Calculated properties

Crystal	Case	Method	Remark	Overall reaction energy per atom removed [eV]
a-AlF3	reaction Al* + 3 F* + HCOOH(g) → Al vacancy + AlF2(HCOO)(g) + HF(g) at a top Al atom (originally bonded to 5 F), 1.39 nm² cell	ωB97M-V//r2SCAN+rVV10	r2SCAN+rVV10 missed its lab check on which materials etch; one site of one small amorphous model	3.86